First-principles data

La$_3$Si$_2$N$_3$O$_4$ (Immm, No. 71)
functional: GGA-PBE
atomic volume: 12 Å^3/atom